Computed values

compound	system	functional	remark	d(C_ads–Ru_surf), shortest [Å]	nearest-neighbour distance from the molecule's Al to inhibitor O [Å]	z-position of the precursor Al relative to the top heavy atom of the undisturbed layer [Å]	total Bader charge of the adsorbed molecule [e]
clean (0001) facet of Ru	isopropoxodimethylaluminium adsorbed on a full inhibitor layer of acetic acid (bound by AcOH → C2H3O2* + ½ H2; 7.6 per nm²), less one molecule per cell,, 1.57 nm² cell	r²SCAN+rVV10	the inhibitors move aside, over an unknown barrier	2.41	1.78	-0.2	0.35